First-principles data

With HSE06 hybrid DFT, we obtain for NaInF4 in P2_1/c a magnetic moment of 0.00 μB/atom.
With r2SCAN+rVV10, we obtain for Au2O(BO3) in C2/m a formation energy of -0.87 eV/atom.
With r2SCAN+U, we obtain for MgScV2O6 in P1 a volume of 10.3 Å³/atom.
With r2SCAN meta-GGA, we obtain for MgNiH2 in P4/mmm a density of 4.19 g/cm³, an energy above competing phases of 58 meV/atom, a cohesive energy of 2.96 eV/atom and a states at Fermi level of 0.17 per eV per atom.
Calculations on Ca2MnO3 in Fddd with r2SCAN+U yield a volume of 12.8 Å³/atom.
With r2SCAN+rVV10, we obtain for LiBO2 in Aem2 a magnetic moment of 0.00 μB/atom.
Calculations on RaBaFe4O8 in P312 (transition: Néel) with r2SCAN+U fit to orders yield a Curie-Weiss temperature by the fit to orders of -1441 K, a magnon bandwidth by the fit to orders of 142 meV and a magnon speed by the fit to orders of 45.9 km/s.
Calculations on KNiO2 in Ima2 with r2SCAN+U yield a volume of 15.2 Å³/atom.